Calculated properties

| crystal | system | theory | remark | result |
|---|---|---|---|---|
| (110) superlattice composed of the perovskites SrTiO3 and BaZrO3 | 3 and 1 cation planes in turn, stress-free, space group Pmc21, pseudocubic axes a ≤ b | PBEsol on r2SCAN+rVV10 geometries | not checked against measurements | average BEC of Ti along a 6.72 e; mean Born charge of titanium in the b direction 6.72 e; mean cc component of the Born effective charge tensor of Ti 5.57 e; average BEC of Zr along a 6.73 e; mean Born charge of zirconium in the b direction 6.73 e; mean cc component of the Born effective charge tensor of Zr 6.14 e |
| Al-substituted anatase TiO2 with 4 Al on the Ti sublattice and 2 vacancies on the O sublattice per 16 f.u. | minimum-energy configuration among those examined, no residual stress, sp. gr. P-1, anatase parent-cell axes (a ≤ b) | PBEsol on r2SCAN+rVV10 geometries | not checked against measurements; a lower form of the anatase cell exists | average BEC of Ti along a 5.39 e; mean Born charge of titanium in the b direction 5.27 e; mean cc component of the Born effective charge tensor of Ti 5.08 e; average BEC of Al along a 3.72 e; mean Born charge of aluminum in the b direction 2.81 e; mean cc component of the Born effective charge tensor of Al 3.34 e |
| TiO2 in the rutile structure | (100) film clamped to the lattice of IrO2, space group Pnn2, the ideal rutile cell's axes | PBEsol on r2SCAN+rVV10 geometries | not checked against measurements | average BEC of Ti along a 6.32 e; mean Born charge of titanium in the b direction 6.20 e; mean cc component of the Born effective charge tensor of Ti 6.21 e; average BEC of O along a -3.16 e; mean Born charge of oxygen in the b direction -3.10 e; mean cc component of the Born effective charge tensor of O -3.11 e |
| anatase-type TiO2 with Ti-site co-doping by 1 Y and 1 P per 8 formula units | lowest-energy configuration found, zero stress, space group Cm, ideal anatase axes with a ≤ b | PBEsol on r2SCAN+rVV10 geometries | not checked against measurements; the anatase cell is partly reconstructed | average BEC of Ti along a 6.23 e; mean Born charge of titanium in the b direction 5.90 e; mean cc component of the Born effective charge tensor of Ti 4.32 e; average BEC of Y along a 4.03 e; mean Born charge of yttrium in the b direction 3.86 e; mean cc component of the Born effective charge tensor of Y 4.63 e |
| Sr-substituted rutile TiO2 (16-f.u. supercell, 1 Sr_Ti, 1 oxygen vacancy) | lowest in energy of the arrangements tried, relaxed to σij = 0, Cm space group, indexed on the ideal rutile cell with a ≤ b | PBEsol on r2SCAN+rVV10 geometries | not checked against measurements; the rutile cell is partly reconstructed; the rutile cell can't hold a distortion that may lower it | average BEC of Ti along a 5.61 e; mean Born charge of titanium in the b direction 5.61 e; mean cc component of the Born effective charge tensor of Ti 6.94 e; average BEC of Sr along a 3.10 e; mean Born charge of strontium in the b direction 3.10 e; mean cc component of the Born effective charge tensor of Sr 2.67 e |
| Al-substituted rutile TiO2 with interstitial lithium (8-f.u. supercell, 1 Al_Ti, 1 Li_i) | lowest in energy of the arrangements tried, relaxed to σij = 0, P1 space group, indexed on the ideal rutile cell with a ≤ b | PBEsol on r2SCAN+rVV10 geometries | not checked against measurements | average BEC of Ti along a 5.50 e; mean Born charge of titanium in the b direction 5.78 e; mean cc component of the Born effective charge tensor of Ti 6.91 e; average BEC of Al along a 3.46 e; mean Born charge of aluminum in the b direction 3.49 e; mean cc component of the Born effective charge tensor of Al 4.11 e |
| perovskite SrTiO3 with 2 Al substituting for Ti and 1 O vacancy per 4 formula units | zero-stress geometry in P4/mmm, lowest-energy atomic arrangement found, axes chosen so that apc ≤ bpc ≤ cpc | PBEsol on r2SCAN+rVV10 geometries | not checked against measurements | average BEC of Ti along a 5.45 e; mean Born charge of titanium in the b direction 5.45 e; mean cc component of the Born effective charge tensor of Ti 7.09 e; average BEC of O along a -2.61 e; mean Born charge of oxygen in the b direction -2.61 e; mean cc component of the Born effective charge tensor of O -2.67 e |
| TiO2 in the rutile structure | (111) thin film with 25% of the strain needed to lattice-match RhO2, C2/m structure, referred to ideal rutile axes a ≤ b | PBEsol on r2SCAN+rVV10 geometries | not checked against measurements; its symmetry isn't settled | average BEC of Ti along a 6.31 e; mean Born charge of titanium in the b direction 6.31 e; mean cc component of the Born effective charge tensor of Ti 7.62 e; average BEC of O along a -3.15 e; mean Born charge of oxygen in the b direction -3.15 e; mean cc component of the Born effective charge tensor of O -3.81 e |
| Hf-doped anatase TiO2 (1 Hf replacing Ti per 8 f.u.) | pseudomorphic (101) layer, biaxial strain ε∥ = 0%, P-42m, indexed on the ideal anatase cell | PBEsol on r2SCAN+rVV10 geometries | not checked against measurements | average BEC of Ti along a 6.47 e; mean Born charge of titanium in the b direction 6.47 e; mean cc component of the Born effective charge tensor of Ti 5.55 e; average BEC of Hf along a 5.80 e; mean Born charge of hafnium in the b direction 5.80 e; mean cc component of the Born effective charge tensor of Hf 5.75 e |
| Ba-doped anatase TiO2 with 1 Ba on the Ti sublattice and 2 H at interstitial sites per 16 f.u. | space group C2, fully optimized lattice, most stable atomic arrangement found, axes referred to ideal anatase with a ≤ b | PBEsol on r2SCAN+rVV10 geometries | not checked against measurements | average BEC of Ti along a 6.18 e; mean Born charge of titanium in the b direction 6.18 e; mean cc component of the Born effective charge tensor of Ti 5.50 e; average BEC of Ba along a 2.78 e; mean Born charge of barium in the b direction 2.78 e; mean cc component of the Born effective charge tensor of Ba 3.16 e |
| TiO2 in the rutile structure | (101) film strained 50% of the way to the lattice of RuO2, space group P21/c, the ideal rutile cell's axes | PBEsol on r2SCAN+rVV10 geometries | not checked against measurements | average BEC of Ti along a 6.41 e; mean Born charge of titanium in the b direction 6.26 e; mean cc component of the Born effective charge tensor of Ti 7.62 e; average BEC of O along a -3.21 e; mean Born charge of oxygen in the b direction -3.13 e; mean cc component of the Born effective charge tensor of O -3.81 e |
| anatase TiO2 with 1 Mg for Ti and 2 F for O in 8 formula units | lowest arrangement found, stress-free, space group Cm, the ideal anatase cell's axes a ≤ b | PBEsol on r2SCAN+rVV10 geometries | not checked against measurements | average BEC of Ti along a 6.25 e; mean Born charge of titanium in the b direction 5.67 e; mean cc component of the Born effective charge tensor of Ti 5.32 e; average BEC of Mg along a 2.30 e; mean Born charge of magnesium in the b direction 2.57 e; mean cc component of the Born effective charge tensor of Mg 2.47 e |
| TiO2 in the rutile structure | P42/mnm phase in a (111) film, misfit strain um = 0%, referred to ideal rutile axes a ≤ b | PBEsol on r2SCAN+rVV10 geometries | not checked against measurements | average BEC of Ti along a 6.29 e; mean Born charge of titanium in the b direction 6.29 e; mean cc component of the Born effective charge tensor of Ti 7.65 e; average BEC of O along a -3.14 e; mean Born charge of oxygen in the b direction -3.14 e; mean cc component of the Born effective charge tensor of O -3.83 e |
| rutile TiO2 with 2 Y for Ti and 1 O vacancy in 8 formula units | lowest arrangement found, (101) film clamped to the lattice of SnO2, space group P1, the ideal rutile cell's axes | PBEsol on r2SCAN+rVV10 geometries | not checked against measurements | average BEC of Ti along a 5.16 e; mean Born charge of titanium in the b direction 5.14 e; mean cc component of the Born effective charge tensor of Ti 5.91 e; average BEC of Y along a 4.05 e; mean Born charge of yttrium in the b direction 4.04 e; mean cc component of the Born effective charge tensor of Y 4.74 e |
| (111) superlattice composed of the perovskites SrTiO3 and CaHfO3 | 2 and 2 cation planes in turn, stress-free, space group R3, pseudocubic axes a ≤ b ≤ c | PBEsol on r2SCAN+rVV10 geometries | not checked against measurements | average BEC of Ti along a 6.05 e; mean Born charge of titanium in the b direction 6.06 e; mean cc component of the Born effective charge tensor of Ti 6.06 e; average BEC of Hf along a 6.00 e; mean Born charge of hafnium in the b direction 6.00 e; mean cc component of the Born effective charge tensor of Hf 6.00 e |
| rutile TiO2 with 2 Al for Ti and 1 O vacancy in 12 formula units | lowest arrangement found, stress-free, space group Pm, the ideal rutile cell's axes a ≤ b | PBEsol on r2SCAN+rVV10 geometries | not checked against measurements | average BEC of Ti along a 5.56 e; mean Born charge of titanium in the b direction 5.56 e; mean cc component of the Born effective charge tensor of Ti 7.06 e; average BEC of Al along a 3.63 e; mean Born charge of aluminum in the b direction 3.63 e; mean cc component of the Born effective charge tensor of Al 3.24 e |
| perovskite-type SrTiO3 in which zirconium replaces 2 of the titanium atoms in 8 formula units | unstressed Cc phase, one quasi-random configuration, a ≤ b ≤ c in the pseudocubic frame | PBEsol on r2SCAN+rVV10 geometries | not checked against measurements | average BEC of Ti along a 6.63 e; mean Born charge of titanium in the b direction 6.63 e; mean cc component of the Born effective charge tensor of Ti 6.07 e; average BEC of O along a -3.06 e; mean Born charge of oxygen in the b direction -3.06 e; mean cc component of the Born effective charge tensor of O -2.86 e |
| (111) superlattice composed of the perovskites SrTiO3 and CaTiO3 | 1/3 cation-plane stacking, zero stress, P21 symmetry, pseudocubic a ≤ b ≤ c | PBEsol on r2SCAN+rVV10 geometries | not checked against measurements | average BEC of Ti along a 7.07 e; mean Born charge of titanium in the b direction 6.95 e; mean cc component of the Born effective charge tensor of Ti 6.95 e; average BEC of O along a -3.17 e; mean Born charge of oxygen in the b direction -3.14 e; mean cc component of the Born effective charge tensor of O -3.14 e |
| anatase TiO2 with 1 Pb for Ti and 2 interstitial H in 8 formula units | lowest arrangement found, stress-free, space group P2, the ideal anatase cell's axes a ≤ b | PBEsol on r2SCAN+rVV10 geometries | not checked against measurements | average BEC of Ti along a 6.11 e; mean Born charge of titanium in the b direction 6.11 e; mean cc component of the Born effective charge tensor of Ti 5.59 e; average BEC of Pb along a 3.11 e; mean Born charge of lead in the b direction 3.11 e; mean cc component of the Born effective charge tensor of Pb 3.60 e |
| perovskite-type SrTiO3 in which barium replaces 2 of the strontium atoms in 8 formula units | unstressed Cm phase, single quasi-random configuration, pseudocubic frame with a ≤ b ≤ c | PBEsol on r2SCAN+rVV10 geometries | not checked against measurements | average BEC of Ti along a 7.13 e; mean Born charge of titanium in the b direction 6.87 e; mean cc component of the Born effective charge tensor of Ti 6.87 e; average BEC of O along a -3.25 e; mean Born charge of oxygen in the b direction -3.16 e; mean cc component of the Born effective charge tensor of O -3.16 e |
| rutile TiO2 with 1 Be substituting for Ti and 1 Be interstitial per 8 formula units | lowest in energy of the arrangements tried, relaxed to σij = 0, P1 space group, indexed on the ideal rutile cell with a ≤ b | PBEsol on r2SCAN+rVV10 geometries | not checked against measurements; the rutile cell is partly reconstructed | average BEC of Ti along a 5.77 e; mean Born charge of titanium in the b direction 5.84 e; mean cc component of the Born effective charge tensor of Ti 6.65 e; average BEC of Be along a 2.23 e; mean Born charge of beryllium in the b direction 1.68 e; mean cc component of the Born effective charge tensor of Be 2.70 e |
| anatase cell of 16 TiO2 units in which aluminum replaces 2 of the titanium atoms and 1 oxygen atom is missing | minimum-energy configuration among those examined, no residual stress, sp. gr. P2/m, anatase parent-cell axes (a ≤ b) | PBEsol on r2SCAN+rVV10 geometries | not checked against measurements; its symmetry isn't settled | average BEC of Ti along a 6.23 e; mean Born charge of titanium in the b direction 6.01 e; mean cc component of the Born effective charge tensor of Ti 5.50 e; average BEC of Al along a 3.85 e; mean Born charge of aluminum in the b direction 2.81 e; mean cc component of the Born effective charge tensor of Al 3.55 e |
| perovskite-type BaTiO3 in which tin replaces 7 of the titanium atoms in 8 formula units | one quasi-random cell, stress-free, space group Pm-3m, pseudocubic axes a ≤ b ≤ c | PBEsol on r2SCAN+rVV10 geometries | not checked against measurements | average BEC of Ti along a 6.01 e; mean Born charge of titanium in the b direction 6.01 e; mean cc component of the Born effective charge tensor of Ti 6.01 e; average BEC of O along a -2.50 e; mean Born charge of oxygen in the b direction -2.50 e; mean cc component of the Born effective charge tensor of O -2.50 e |
| Sn-doped anatase TiO2 (1 Sn replacing Ti per 8 f.u.) | (101) film at -2% biaxial strain, space group Cm, the ideal anatase cell's axes | PBEsol on r2SCAN+rVV10 geometries | not checked against measurements | average BEC of Ti along a 6.13 e; mean Born charge of titanium in the b direction 6.53 e; mean cc component of the Born effective charge tensor of Ti 5.45 e; average BEC of Sn along a 4.72 e; mean Born charge of tin in the b direction 4.72 e; mean cc component of the Born effective charge tensor of Sn 4.80 e |